First-principles data

At the r²SCAN level, intermetallic BaSr₂Zn in I4/mmm shows a density of states within about 0.4 eV of the Fermi level of 0.969 states/eV per atom, a highest zone-centre vibration of the computed cell of 107.9 cm⁻¹ and an energy of mixing from Sr3Zn and Ba3Zn in the P4/mmm structure of -8.811 meV/atom.
At the r²SCAN level, Zr6Cr3Ir2Pt in Cmmm shows a density of states within about 0.4 eV of the Fermi level of 0.653 states/eV per atom, a spin polarisation near the Fermi level of -44.60 % and a largest spin moment on one atom of 2.038 μB.
According to r2SCAN+SOC, intermetallic PdPtAgGa in I4/mmm has a density of states within about 0.4 eV of the Fermi level of 0.265 states/eV per atom and an energy of mixing from Pt2AgGa and Pd2AgGa in the P4/mmm structure of -14.24 meV/atom.
At the r2SCAN+D3(BJ) level, TaVAl in Imma shows a density of states within about 0.4 eV of the Fermi level of 0.755 states/eV per atom.
At the GGA-PBEsol level, MoRh in P4/mmm shows a density of states within about 0.4 eV of the Fermi level of 0.636 states/eV per atom and a highest zone-centre vibration of the computed cell of 240.9 cm⁻¹.
According to DFT-LDA, intermetallic Mg₂RuGa₃ in R3̄m has a density of states within about 0.4 eV of the Fermi level of 0.400 states/eV per atom.
At the r2SCAN+rVV10 level, intermetallic PtCuNi₂ in P4/mmm shows a density of states within about 0.4 eV of the Fermi level of 1.016 states/eV per atom, a spin polarisation near the Fermi level of -52.02 %, a largest spin moment on one atom of 0.732 μB and an energy of mixing from PtNi3 and PtCu3 in the Pm-3m structure of 45.02 meV/atom.
According to LDA (VWN), Ti2NbSe6 in R-3 has a density of states within about 0.4 eV of the Fermi level of 0.509 states/eV per atom.
At the r2SCAN+rVV10 level, Sn₂WMoSe₈ (tin tungsten molybdenum selenide) in P3m1 shows a density of states within about 0.4 eV of the Fermi level of 0.187 states/eV per atom.
According to r²SCAN, intermetallic Mg₃Pd₆Ag₂Au in C2/m (under biaxial strain of -0.8% in the (001) plane) has a density of states within about 0.4 eV of the Fermi level of 0.324 states/eV per atom, an energy relative to the unstrained cell of 1.631 meV/atom and a mean in-plane stress, positive in tension of -2.084 GPa.
According to BEEF-vdW, Ge1 Nb2 Si7 W2 in P4mm has a density of states within about 0.4 eV of the Fermi level of 0.257 states/eV per atom.
At the DFT-LDA level, anti-CdI2-type Ti2O in P-3m1 shows a density of states within about 0.4 eV of the Fermi level of 0.429 states/eV per atom.
At the GGA-PBEsol level, Gd2 La2 N3 O1 in Pm shows a density of states within about 0.4 eV of the Fermi level of 0.221 states/eV per atom, a spin polarisation near the Fermi level of -15.97 %, a shear modulus (Hill average) of 85.90 GPa, a Young's modulus (Hill average) of 215.5 GPa, a highest zone-centre vibration of the computed cell of 476.3 cm⁻¹ and a largest spin moment on one atom of 6.892 μB.
At the GGA-PBEsol level, Cu₃BiSe₄ (copper bismuth selenide) in I4̄2m shows a density of states within about 0.4 eV of the Fermi level of 0.562 states/eV per atom, a shear modulus (Hill average) of 16.58 GPa, a Young's modulus (Hill average) of 46.00 GPa, an elastic constant C11 of 83.76 GPa, an elastic constant C12 of 60.43 GPa and an elastic constant C13 of 60.25 GPa.
At the GGA-PBEsol level, ordered Hf₀.₅Ti₀.₅Ni₂ in F4̄3m shows a density of states within about 0.4 eV of the Fermi level of 1.130 states/eV per atom, a shear modulus (Hill average) of 83.38 GPa, a Young's modulus (Hill average) of 219.8 GPa, an elastic constant C11 of 309.9 GPa, an elastic constant C12 of 147.0 GPa and an elastic constant C44 of 84.67 GPa.
At the r2SCAN+rVV10 level, Nb4 S3 Se2 Te3 in P3m1 shows a density of states within about 0.4 eV of the Fermi level of 0.759 states/eV per atom.